PdAuSn8 [P2/c, no. 13]
functional: GGA-PBEsol
formation energy: -0.22 eV per atom

CsHSe [P2_1/m, no. 11]
functional: r2SCAN+SOC
remark: doubtful: it includes the strain energy of another functional's geometry
formation energy: -0.85 eV per atom
expt.: CsHSe (Pm-3m): formation enthalpy -36.7 kcal/mol, or -0.53 eV/atom (298 K)